Computed values

MgCuAl3 (No. 62) / r²SCAN / reflectivity at 450 nm 77 % / reflectivity at 550 nm 73 % / reflectivity at 633 nm 72 % / reflectivity at 650 nm 72 %
K2AgVCl6 (No. 12) / r2SCAN+U+rVV10 / average K Bader charge 0.88 e / average Ag Bader charge 0.59 e / average V Bader charge 1.77 e / average Cl Bader charge -0.69 e